With PBE, we obtain for Sb2TiAlO6 (space group Pmm2) a formation energy per atom of -1.99 eV per atom. With SevenNet-0 (machine-learned potential), we obtain for antiperovskite lithium oxybromide a formation energy per atom of -1.73 eV per atom. With PBE, we obtain for a nanosheet of TiSSe a formation energy per atom of -1.08 eV per atom. Calculations on AlB5N4P2 (space group Amm2) with MACE-MPA-0+D3(BJ) (machine-learned potential) yield a formation energy per atom of -0.42 eV per atom. With r2SCAN, we obtain for NaSr2AsCl2 (space group P-6m2) a formation energy per atom of -1.85 eV per atom. Calculations on Nb3AlC2 (space group P63/mmc) with r2SCAN yield a formation energy per atom of -0.69 eV per atom. Calculations on Ag3Cu2NiSn2 (space group Pmm2) with r2SCAN yield a formation energy per atom of 0.09 eV per atom. Calculations on K2Mg5Sn3 (space group I4/mmm) with rSCAN (remark: doubtful: it includes the strain energy of another functional's geometry) yield a formation energy per atom of -0.26 eV per atom. Calculations on Cu4BN2Cl (space group P4/mmm) with PBEsol yield a formation energy per atom of 0.14 eV per atom. With PBE, we obtain for cubic MgPb2TeO6 a formation energy per atom of -1.46 eV per atom. With PBEsol, we obtain for HfNb2CN2 (space group P3m1) a formation energy per atom of -1.24 eV per atom. Calculations on SnGe2Te3 (space group I4/mmm) with SevenNet-l3i5 (machine-learned potential) yield a formation energy per atom of -0.13 eV per atom. With SevenNet-l3i5 (machine-learned potential), we obtain for Mg5Zn2O7 (space group R-3m) a formation energy per atom of -2.30 eV per atom. Calculations on La4N2S3 (space group Pnnm) with PW91 (remark: doubtful: it includes the strain energy of another functional's geometry) yield a formation energy per atom of -1.98 eV per atom. Calculations on Cu2AuCl3 (space group P-3m1) with r2SCAN yield a formation energy per atom of -0.27 eV per atom. With PBE, we obtain for Ti2NCl (space group P-6m2) a formation energy per atom of -1.03 eV per atom.